First-principles data

crystal; space group; case; functional; remark; result; experiment
Ag2CdGeTe4; #121; -; HISS; -; "calculated largest energy gap near the Fermi level 0.927 eV; calculated energy of the lowest unoccupied state relative to the highest occupied state 0.927 eV"; -
Zn2VO4; #74; In_{Zn} defect (6-fold site), 1 in 8; HSE12s; doubtful; calculated largest energy gap near the Fermi level 1.053 eV; -
Ga2AlAsSb2; P2; Sn substituting for Sb (site 3 of 3), 1 in 8; HSE06; doubtful; "calculated largest energy gap near the Fermi level 0.498 eV; total magnetic moment per cell 0.000 Bohr magnetons; highest spin magnetic moment among all atomic sites 0.000 Bohr magnetons"; -
NaGaGeO4; #82; N_{O} defect, 1 in 20; PBEsol+D3; doubtful: it relaxed to a cell whose proportions differ from the given one's by over 8%; "calculated largest energy gap near the Fermi level 1.551 eV; calculated energy of the lowest unoccupied state relative to the highest occupied state 1.141 eV"; -
GaAl2P2Sb; Imm2; neutral Sb-on-Ga antisite, 30-atom cell; HSE12; -; "calculated largest energy gap near the Fermi level 0.830 eV; calculated energy of the lowest unoccupied state relative to the highest occupied state 0.830 eV"; -
Mg2HgZn2Se5; #8; O_{i}^0 defect, 30-atom cell; optB88-vdW; -; "calculated largest energy gap near the Fermi level 0.697 eV; calculated energy of the lowest unoccupied state relative to the highest occupied state 0.697 eV"; -
BaAu2O2; I41/amd; neutral O vacancy, 30-atom cell; B3PW91; -; "calculated largest energy gap near the Fermi level 2.769 eV; calculated energy of the lowest unoccupied state relative to the highest occupied state 2.769 eV"; -
CrSeI; #11; -; r²SCAN+rVV10; -; "calculated largest energy gap near the Fermi level 0.954 eV; calculated energy of the lowest unoccupied state relative to the highest occupied state 0.954 eV"; -
Pb3Sn2Se4Te; #8; V_{Pb}^0 defect (site 3 of 3), 30-atom cell; HSE06; -; "calculated largest energy gap near the Fermi level 0.717 eV; calculated energy of the lowest unoccupied state relative to the highest occupied state 0.000 eV"; -
InGa2Al5P8; #6; Al_{Ga}^0 defect (site 1 of 2), 32-atom cell; WC; -; "calculated largest energy gap near the Fermi level 1.490 eV; calculated energy of the lowest unoccupied state relative to the highest occupied state 1.490 eV"; -
MgPb3S4; C2/m; neutral Pb vacancy (site 3 of 3), 48-atom cell; HSE06; -; "calculated largest energy gap near the Fermi level 0.428 eV; calculated energy of the lowest unoccupied state relative to the highest occupied state 0.000 eV"; -
MgCd5S4Te2; #8; V_{S}^0 defect (site 2 of 4), 36-atom cell; r²SCAN+D3(BJ)-ATM; -; "calculated largest energy gap near the Fermi level 1.666 eV; calculated energy of the lowest unoccupied state relative to the highest occupied state 1.666 eV"; -
RbCdCrCl6; #149; Mn_{Cr} defect, 1 in 6; r2SCAN; doubtful; calculated largest energy gap near the Fermi level 1.517 eV; -
Sc2GaAl3N6; P3m1; neutral N vacancy (site 6 of 6), 48-atom cell; r²SCAN-L; -; "calculated largest energy gap near the Fermi level 0.812 eV; calculated energy of the lowest unoccupied state relative to the highest occupied state 0.000 eV"; -
Ba3UAgS6; #167; Pa_{U} defect, 1 in 4; HSE06; doubtful: the k-points may have missed a band edge, or a crossing of bands; "calculated largest energy gap near the Fermi level 2.924 eV; calculated energy of the lowest unoccupied state relative to the highest occupied state 2.924 eV"; -
Cd4Zn4SSe7; P3m1; neutral F interstitial, 48-atom cell; HSE06; -; "calculated largest energy gap near the Fermi level 1.601 eV; calculated energy of the lowest unoccupied state relative to the highest occupied state 0.000 eV"; -
stannite-type Cu2CdSnTe4; -; -; HSE06; doubtful; calculated largest energy gap near the Fermi level 0.685 eV; -
HfGe4SiN8; #160; O_{N} defect (next to 1 Si), 1 in 32; HSE06; -; "calculated largest energy gap near the Fermi level 2.517 eV; calculated energy of the lowest unoccupied state relative to the highest occupied state 0.000 eV"; -
chalcopyrite AgGaTe2; -; Pt_{Ag} defect, 1 in 10; HSE06; -; "calculated largest energy gap near the Fermi level 0.580 eV; calculated energy of the lowest unoccupied state relative to the highest occupied state 0.000 eV"; undoped AgGaTe2 (chalcopyrite, I-42d): band gap = 1.32 eV (direct)
V2IrCoGe2; #6; -; HSE06; -; "calculated largest energy gap near the Fermi level 1.363 eV; calculated energy of the lowest unoccupied state relative to the highest occupied state 1.363 eV"; -
In4AlP4As; #44; Zn_{In} defect (site 3 of 4), 1 in 12; HSE06; -; "calculated largest energy gap near the Fermi level 1.466 eV; calculated energy of the lowest unoccupied state relative to the highest occupied state 0.000 eV"; -
ordered ZnSe0.75Te0.25; #38; V_{Se}^0 defect (site 2 of 2), 32-atom cell; HSE06; -; "calculated largest energy gap near the Fermi level 2.130 eV; calculated energy of the lowest unoccupied state relative to the highest occupied state 2.130 eV"; -
SrTa2O6; P4/mmm; Nb substituting for Ta, 1 in 8; HISS; -; "calculated largest energy gap near the Fermi level 4.286 eV; calculated energy of the lowest unoccupied state relative to the highest occupied state 4.286 eV"; undoped SrTa2O6 (orthorhombic, Pnma): band gap = 4.4 eV
Li2SrSnSe4; #121; Na_{Li} defect, 1 in 8; r2SCAN; -; "calculated largest energy gap near the Fermi level 2.137 eV; calculated energy of the lowest unoccupied state relative to the highest occupied state 2.137 eV"; -
InVO4-V; -; Ag_{In} defect, 1 in 4; HSE06; -; "calculated largest energy gap near the Fermi level 1.487 eV; calculated energy of the lowest unoccupied state relative to the highest occupied state 0.461 eV"; -
ScAuOSe; #4; -; DD-RSH-CAM; -; "calculated largest energy gap near the Fermi level 2.433 eV; calculated energy of the lowest unoccupied state relative to the highest occupied state 2.433 eV"; -
RbI3; #62; Cs_{Rb} defect, 1 in 8; GW (G₀W₀@r²SCAN); -; "calculated largest energy gap near the Fermi level 3.764 eV; calculated energy of the lowest unoccupied state relative to the highest occupied state 3.764 eV"; -
AcZn2VN4; #121; neutral vanadium antisite on the actinium site, 32-atom cell; r²SCAN0; -; "calculated largest energy gap near the Fermi level 3.261 eV; calculated energy of the lowest unoccupied state relative to the highest occupied state 3.261 eV; total magnetic moment per cell 2 Bohr magnetons; highest spin magnetic moment among all atomic sites 1.578 Bohr magnetons"; -
RbKMgH4; #107; V_{Mg}^0 defect, 63-atom cell; HSE06; -; "calculated largest energy gap near the Fermi level 3.924 eV; total magnetic moment per cell 2 Bohr magnetons; highest spin magnetic moment among all atomic sites 0.333 Bohr magnetons"; -
Na2MnSnSe4; #82; Cr_{Mn} defect, 1 in 4; DD-RSH-CAM; -; "calculated largest energy gap near the Fermi level 2.699 eV; calculated energy of the lowest unoccupied state relative to the highest occupied state 2.699 eV; total magnetic moment per cell 1 Bohr magnetons; highest spin magnetic moment among all atomic sites 4.630 Bohr magnetons"; -
CsPbBiCl6; #149; Cl_{i}^0 defect, 27-atom cell; MN15; -; "calculated largest energy gap near the Fermi level 3.240 eV; calculated energy of the lowest unoccupied state relative to the highest occupied state 2.586 eV; total magnetic moment per cell 1 Bohr magnetons; highest spin magnetic moment among all atomic sites 0.257 Bohr magnetons"; -
delafossite YCuO2; R-3m; Sn substituting for Y, 1 in 7; OFR2; doubtful; calculated largest energy gap near the Fermi level 1.136 eV; undoped YCuO2 (phase not stated): optical gap = 3.5 eV